Simulation summary

Crystal & Symmetry & Method & Remark & Density of states within about 0.2 eV of the Fermi level [states/eV per atom] \\
\hline
AuAg$_{4}$In & P3m1 & LDA & doubtful & 0.271 \\